DFT results

| compound | space group | theory | remark | formation energy [eV/atom] |
|---|---|---|---|---|
| ordered SrZr0.5Ti0.5O3 | P4mm, tetragonal | PBE | - | -3.17 |
| CaSe2 | I4/mmm | LDA | doubtful: it includes the strain energy of another functional's geometry | -1.16 |